Calculated properties

YNiAl in P$\bar{6}$2m, (21$\bar{3}$1) face, NSP calculation by r2SCAN => E$_{surf}$ 1.52 J m⁻²
NbPd$_3$ (101) covered by ScSi (111) by r²SCAN+rVV10 => work of separation (WoS) 3.43 J m⁻², shortest interatomic distance across the interface 2.26 angstrom, CPD -0.468 eV